Q: What does MACE-MPA-0+D3(BJ) (machine-learned potential) give for scandium orthoniobate (ScNbO₄) (P4̄m2) (pressure: 3 GPa)?
A: The V/N is 10.5 Å^3/atom.

Q: What does r²SCAN give for CsPt₂Se₃ (R3̄m)?
A: The calculated density is 7.273 g/cm³, the average distance from each atom to its closest neighbor is 2.656 Å, the a-axis lattice constant is 7.447 Å, the cell parameter along the c axis is 21.68 Å and the mean Se-site bond distance (CN = 3) is 2.483 Å.

Task: estimate the GFN1-xTB (tight binding) result for SnGe3 (P3m1) (+1.5% biaxial strain in the (11-20) plane).
Answer: V/N 26.6 Å^3/atom

Task: estimate the HSE06@PBE result for ordered In₀.₂₅Ga₀.₇₅Te₀.₅Se₀.₅ (P3m1) (+2% [0001] uniaxial strain, lateral dimensions fixed).
Answer: calculated direct gap E_g,dir 0.458 eV